Calculated properties

r2SCAN+rVV10 predicts that KNaSe (space group Pnma) has a net magnetization of 0.00 μ_B/atom. r2SCAN meta-GGA gives TaMo (space group Cmmm) a net magnetization of 0.00 μ_B/atom. r2SCAN meta-GGA predicts that trinickel diarsenide (space group P4̄m2) has a net magnetization of 0.00 μ_B/atom. r2SCAN meta-GGA predicts that CaZn₂Sb₂ (space group P3̄m1) has a net magnetization of 0.00 μ_B/atom. r2SCAN+rVV10 predicts that AcSeBr (space group P2₁/c) has a net magnetization of 0.00 μ_B/atom. HSE06 hybrid DFT predicts that Ag₂CuAsO₄ (space group P1) has a net magnetization of 0.00 μ_B/atom. r2SCAN meta-GGA gives Sc₂Zr₂Co₂In₅ (space group P2/m) a net magnetization of 0.00 μ_B/atom. r2SCAN meta-GGA predicts that NaNi₄H₈ (space group C2/m) has a net magnetization of 0.00 μ_B/atom. r2SCAN meta-GGA predicts that wolframite indium tantalate (space group P2/c) has a net magnetization of 0.00 μ_B/atom. GGA-PBEsol predicts that Sc₃MgIn₄ (space group I4/mmm) (remark: the magnetic order is undecided) has a net magnetization of 0.08 μ_B/atom. r2SCAN meta-GGA predicts that lithium orthoantimonate (space group I4̄3m) has a net magnetization of 0.00 μ_B/atom. r2SCAN meta-GGA gives Mn₂ScO₆ (space group P3̄1m) a net magnetization of 0.56 μ_B/atom. HSE06 hybrid DFT predicts that Sr₅Mo₂N₇ (space group P1̄) has a net magnetization of 0.00 μ_B/atom. r2SCAN+rVV10 predicts that CuCd₂AlTe₄ (space group I4̄) has a net magnetization of 0.00 μ_B/atom. r2SCAN+rVV10 gives MgAl₂Se₂S₂ (space group R3̄m) a net magnetization of 0.00 μ_B/atom. HSE06 hybrid DFT predicts that silver thiocyanate (space group R3m) has a net magnetization of 0.00 μ_B/atom. optB86b-vdW gives calcium hexafluoroplatinate (space group R3̄) a net magnetization of 0.00 μ_B/atom. r2SCAN+rVV10 predicts that Mg₄ZnTe₅ (space group R3m) has a net magnetization of 0.00 μ_B/atom. r2SCAN meta-GGA gives Sc₂Co₂Ni₁₅ (space group R3̄m) a net magnetization of 0.59 μ_B/atom. HSE06 hybrid DFT gives CaZnSi₂As₄ (space group I4̄) a net magnetization of 0.00 μ_B/atom. r2SCAN meta-GGA predicts that Sc₂Os₁₂P₇ (space group P6̄) has a net magnetization of 0.00 μ_B/atom. r2SCAN meta-GGA predicts that Ti₄FeZn (space group P4/mmm) has a net magnetization of 0.00 μ_B/atom. r2SCAN meta-GGA predicts that Y2MnCo2 (space group Immm) has a net magnetization of 0.00 μ_B/atom. r2SCAN+rVV10 gives CsLiBrCl (space group P4/nmm) a net magnetization of 0.00 μ_B/atom.